Calculated properties

According to HSE06, Ge on Al's site next to a vacancy of N in wurtzite AlN (P63mc) (charge -1, spin 1/2, about Cs symmetry, nucleus: Al with 3 N at 1.94 to 1.98 Å, with the most spin) (remark: this charge is never the stable one; the isotropic part lacks core polarization) has an isotropic component of the aluminum-27 hyperfine interaction of 39.6 MHz and a b(²⁷Al) = (A∥ − A_iso)/2 of 8.52 MHz. At the RPBE//rev-vdW-DF2 level, CH₃N(CH₂)CH₂ surface species on a Ni₂Al₃(10-11) slab with aluminum termination (remark: the same calculation in rev-vdW-DF2 missed its lab check) shows a formation energy (gas-phase references: CH₄, NH₃, H₂) of 2.74 eV.